DFT results

* Cs2BaAu3Sn2(0001) slab (space group R-3m): GGA-PBE work function 4.43 eV